Crystal & Symmetry & Case & Functional & Remark & Result \\
\hline
lone chromium atom on a free-standing one-layer 1T-PtS$_{2}$ membrane with two S vacancies, one in each face and as near each other as possible & - & - & RPBE on r2SCAN+rVV10 geometries & not checked against measurements; may not be converged; the empty opening is metastable; the highest hop lies on one face, not in the crossing; leaving the opening costs more; a lower state that displaces an atom of the sheet isn't counted & through-sheet diffusion barrier from the deepest site 0.77 eV \\
adsorbate-free Cu(100) & - & C atom (in C2H6N; bonded to 3 H and N; one of 2 alike) of the adsorbed product of the step SiMe3(NMe2) → SiMe3* + NMe2*, coverage 0.99 × 10¹⁴ cm⁻² & PBEsol ΔSCF on r2SCAN+rVV10 geometries & not checked against measurements; the product may have lower forms & C 1s core-level shift vs. C bound to 3 H and N in gas-phase DMATMS after adding the work function of the adsorbate-free surface -1.52 eV \\
TiN & Fm$\bar{3}$m, No. 225 & H bound to the N vacancy, nearest neighbors of H: 6 Ti & DFT-r2SCAN & rough, from a coarse k-mesh & Ω$_{rel}$ 0.2 Å3 \\
isolated B⁰–Mg⁰ atom pair & - & lowest electronic state found, head-on collision, vs. center-of-mass energy & scalar-relativistic ωB97M-V & not checked against measurements & distance of closest approach at 1000 eV 0.2474 Å; distance of closest approach at 3000 eV 0.133 Å \\
the reaction HCOOH* + Cl* → HCOO* + HCl* on Ni(111) & - & - & RPBE//rev-vdW-DF2 & not checked against measurements & reaction energy with each species adsorbed separately 0.90 eV \\
amorphous SiO2 with 4.1 F per nm² & - & (dimethylamino)trimethylsilane adsorbed, 1.45 nm² cell, gas at 10 Pa & transition-state theory on optB88-vdW//r2SCAN+rVV10 & not checked against measurements; one patch of a glass that a learned potential made; the slab has a lower form & base-10 logarithm of the equilibrium fractional coverage of the intact adsorbate at 250 °C, without reactions -6.1 \\
bare RuAl (110) substrate & - & Co atom (bonded to 5 C and Co, and to 2 Al and Ru of the surface) of intact adsorbed dicobalt hexacarbonyl tert-butylacetylene, coverage 1.00 × 10¹⁴ cm⁻² & RPBE ΔSCF on r2SCAN+rVV10 geometries & not checked against measurements; at best metastable, as a reacted form is lower; less sure for a transition metal in a compound & core-level Co 2p3/2 binding-energy shift (relative to Co bonded to 5 C and Co in gaseous CCTBA, after adding the adsorbate-free surface's work function) -3.03 eV \\
dissociation of adsorbed SiSiSi into adsorbed Si$_{2}$ and Si on Rh(211) & - & - & rev-vdW-DF2 & not checked against measurements; an adsorbate's atoms are at most weakly bonded to each other & reaction energy with each species adsorbed separately -0.26 eV \\
180° domain wall of (100) orientation in HfO$_{2}$ in its polar orthorhombic Pca2_1 structure & - & -3% biaxial strain orthogonal to the polarization axis, tetragonal pattern maintained and polar layers in register & DFT-PBEsol & not checked against measurements & domain wall energy 303.6 mJ/m²; areal energy barrier for the whole domain wall to move by one step, oxygen not leaving its cation tetrahedron 78.3 mJ/m²; polarization change across the domain wall, O staying in its cation tetrahedron 127.2 μC cm⁻² \\
formation of the I⁺ fragment ion from gaseous AlBrI$_{2}$⁺ by neutral loss of AlBrI & - & - & ωB97M-V//ωB97X-D3(BJ) & not checked against measurements & ΔE$_{diss}$(0 K) 4.16 eV \\
Al$_{0.25}$Ga$_{0.75}$N(0001) with an overlayer of Al$_{2}$O$_{3}$ & - & O atom (bonded to 3 Al at 1.79 to 2.02 Å; 2.0 Å from the defect's centre; 4.1 Å into the amorphous Al2O3 from the interface at the Ga face (0001) of Al0.25Ga0.75N) at an O vacancy (charge 0; 4.8 Å into the amorphous Al2O3 from the interface at the Ga face (0001) of Al0.25Ga0.75N) in a stack & r2SCAN ΔSCF on HSE06 geometries & atoms' shifts narrowly missed their lab check; one small model of the interface; the glass has partly ordered; atoms move off their sites & O 1s binding energy shift with respect to the same atom without the defect 0.65 eV \\
isolated Si⁰–Cu⁰ atom pair & - & lowest electronic state found, classical scattering, repulsive part of the potential, vs. center-of-mass energy & scalar-relativistic ωB97M-V & not checked against measurements & diffusion cross section at 100 eV 2.85 Å²; diffusion cross section at 300 eV 1.75 Å²; diffusion cross section at 1000 eV 0.879 Å²; diffusion cross section at 3000 eV 0.408 Å² \\